Computed values

| compound | space group | theory | GaN–AlN mixing energy (P63mc endmembers as reference) [meV atom⁻¹] |
|---|---|---|---|
| ordered Al0.75Ga0.25N | P6_3mc, hexagonal | DFT-PBEsol | 3.173 |